First-principles data

| compound | case | theory | remark | size of the quadrupole coupling C_Q of ⁶⁷Zn (mean over 6 sites where that is Zn) [MHz] | size of the quadrupole coupling C_Q of ⁶⁷Zn (lowest of 6 sites where that is Zn) [MHz] | size of the quadrupole coupling C_Q of ⁶⁷Zn (highest of 6 sites where that is Zn) [MHz] | scatter (1σ) of the size of the quadrupole coupling C_Q of ⁶⁷Zn (over 6 sites where that is Zn) [MHz] |
|---|---|---|---|---|---|---|---|
| amorphous In-Ga-Zn oxide (In:Ga:Zn = 3:1:2) | metal atom (of those within 4 Å) whose 1s level changes most at interstitial H (charge +1) | LAK on r2SCAN geometries | such values missed their lab check; a learned potential made the glass; some sites include a lasting rearrangement of the glass | 24.7 | 20.1 | 28.1 | 3.7 |